Calculations on ZrSi2-type HfGe2 with r2SCAN, for its lowest face yield a surface energy of 1.04 J/m² and a work function of 4.65 eV.

Calculations on orthorhombic LaYCu3 (space group Cmcm) with r2SCAN, for its lowest face yield a surface energy of 0.62 J/m² and a work function of 2.59 eV.

With r2SCAN, for its lowest face, we obtain for orthorhombic Sc3TaN4 (space group Cmmm) a surface energy of 1.48 J/m² and a work function of 2.12 eV.

Calculations on Ti4SiC2 (space group Cmcm) with r2SCAN, for its lowest face yield a surface energy of 1.96 J/m² and a work function of 4.16 eV.

Calculations on orthorhombic Ta4SiTe4 (space group Pbam) with r2SCAN+rVV10, for its lowest face yield a surface energy of 0.15 J/m² and a work function of 4.87 eV.

With r2SCAN, for its lowest face, we obtain for Zn2SiO4 (space group Pbca) a surface energy of 0.72 J/m² and an ionisation energy of the face of 7.50 eV.

With PBEsol, for its lowest face, we obtain for hexagonal Ti5CuSn3 (space group P6_3/mcm) a surface energy of 1.60 J/m² and a work function of 4.41 eV.

With r2SCAN+rVV10, for its lowest face, we obtain for rhombohedral Ti2AsTe2 (space group R-3m) a surface energy of 0.19 J/m² and a work function of 5.03 eV.